| Crystal | System | Method | Remark | Mean absolute ¹¹⁵In NQCC (C_Q) for 8 sites occupied by In [MHz] | ¹¹⁵In C_Q magnitude (min. of 8 In sites) [MHz] | max. absolute ¹¹⁵In QCC (C_Q, 8 In sites) [MHz] | Spread (1 s.d.) in the absolute value of the nuclear quadrupole coupling constant C_Q of ¹¹⁵In among 8 sites where the atom is indium [MHz] | ¹¹⁵In C_Q magnitude (mean of the 4 sites with 5 O neighbors) [MHz] | ¹¹⁵In C_Q magnitude (mean of the 4 sites with 6 O neighbors) [MHz] |
|---|---|---|---|---|---|---|---|---|---|
| a-In-Zn-O (cation ratio In:Zn = 1:1) | metal atom (of those within 4 Å) whose 1s level changes most at interstitial H (charge +1) | r²SCAN | such values missed their lab check, which had only other elements; a learned potential made the glass; most sites include a lasting rearrangement of the glass | 172 | 55 | 323 | 88 | 238 | 105 |